At the GGA-PBEsol level, Rb₂CaMgF₆ [Fm3̄m, #225] (under an applied pressure of 4.5 GPa) shows a volume of 14 Å³ per atom.